DFT results

GeSnO3 (space group Amm2); r2SCAN; atomic volume: 13 Å³/atom